Calculated properties

The (11-20) surface of InAl3N2As2 (P3m1) (7.3 Å film) was studied in DFT-LDA, where its IP equals 5.11 eV.
La2Zr2O5Te2(101) surface (I4/mmm) (4.1 Å film) was studied in HISS, where its IP equals 4.59 eV.